According to HSE06 (partly with r2SCAN force constants) + T-matrix and Boltzmann transport, a niobium substitutional on silicon in 4H-silicon carbide in P6₃mc, no. 186 (4H, Si(k) site, q = +1, defect concentration 1×10²⁰ cm⁻³, T = 300 K, RTA, free-carrier scattering neglected) (remark: the same calculation in r2SCAN missed its lab check on dopants that give free carriers; the defect's scattering is probably a little low; from a small supercell, whose images affect the defect strongly) has a vibrational frequency below which modes carry 50% of the phonon heat flux of 2.6 THz and a cutoff phonon mean free path for 50% accumulation of κ_lat of 1500 nm. At the PBEsol (partly with r2SCAN force constants) + T-matrix and Boltzmann transport level, tungsten at an interstitial site in diamond (carbon) (charge state 0, defect concentration 1×10²⁰ cm⁻³, T = 300 K, within the RTA) (remark: the same calculation in r2SCAN missed its lab check; from a small supercell, whose images affect the defect strongly) shows a vibrational frequency below which modes carry 50% of the phonon heat flux of 12 THz and a cutoff phonon mean free path for 50% accumulation of κ_lat of 110 nm. At the PBEsol (partly with r2SCAN force constants) + T-matrix and Boltzmann transport level, a chlorine substitutional on oxygen in sapphire (alumina) (charge state +1, free-carrier scattering neglected, defect concentration 1 × 10²⁰ cm⁻³, T = 300 K, RTA) (remark: the same calculation in r2SCAN missed its lab check on dopants that give free carriers; the defect's scattering is probably a little low) shows a vibrational frequency below which modes carry 50% of the phonon heat flux of 4.3 THz and a cutoff phonon mean free path for 50% accumulation of κ_lat of 58 nm. At the r2SCAN + T-matrix and Boltzmann transport level, a phosphorus substitutional on gallium in indium gallium zinc oxide (ZnInGaO₄) in R3m, no. 160 (modeled as ordered, q = +2 defects at 1E20/cm³, 300 K, single-mode relaxation-time approximation, no phonon scattering by electrons or holes) (remark: this method missed its lab check on dopants that give free carriers; the defect's scattering is probably a little low; the real, disordered material conducts heat much less well) shows a vibrational frequency below which modes carry 50% of the phonon heat flux of 1.5 THz and a cutoff phonon mean free path for 50% accumulation of κ_lat of 220 nm. At the HSE06 (partly with r2SCAN force constants) + T-matrix and Boltzmann transport level, nickel at an interstitial site in wurtzite aluminum nitride (RTA at 300 K, q = +2, S = 2/2, n_def = 1×10²⁰ cm⁻³, without phonon–carrier scattering) (remark: the same calculation in r2SCAN missed its lab check on dopants that give free carriers; the defect's scattering is probably a little low; leaves out scattering by the defect's spin or reorientation) shows a vibrational frequency below which modes carry 50% of the phonon heat flux of 3.3 THz and a cutoff phonon mean free path for 50% accumulation of κ_lat of 530 nm. According to HSE06 (partly with r2SCAN force constants) + T-matrix and Boltzmann transport, interstitial C in diamond cubic Si in Fd-3m (neutral, 1e20 defects/cm³, 300 K, relaxation-time approximation) (remark: the same calculation in r2SCAN missed its lab check; rough, as its electronic state depends on the k-points; rough, as an atom is too loosely held to be harmonic) has a vibrational frequency below which modes carry 50% of the phonon heat flux of 1.5 THz and a cutoff phonon mean free path for 50% accumulation of κ_lat of 1100 nm. At the HSE06 (partly with r2SCAN force constants) + T-matrix and Boltzmann transport level, an yttrium substitutional on magnesium in magnesium oxide (MgO) in Fm-3m, no. 225 (charge state +1, free-carrier scattering neglected, defect concentration 1 × 10²⁰ cm⁻³, T = 300 K, RTA) (remark: the same calculation in r2SCAN missed its lab check on dopants that give free carriers; the defect's scattering is probably a little low) shows a vibrational frequency below which modes carry 50% of the phonon heat flux of 5.9 THz and a cutoff phonon mean free path for 50% accumulation of κ_lat of 28 nm. According to PBEsol (partly with r2SCAN force constants) + Boltzmann transport (3- and 4-phonon and isotope scattering), β-gallium oxide (calculated under the RTA at a temperature of 300 K) has a vibrational frequency below which modes carry 10% of the phonon heat flux of 0.69 THz, a vibrational frequency below which modes carry 50% of the phonon heat flux of 2.2 THz and a vibrational frequency below which modes carry 90% of the phonon heat flux of 6.3 THz.